First-principles data

At the HSE06 level, Lu2TiO5 (Pnma) shows a volume per atom of 12.8 Å³/atom. At the r2SCAN level, BeAl4B2O10 (Pc, No. 7) shows a volume per atom of 8.2 Å³/atom.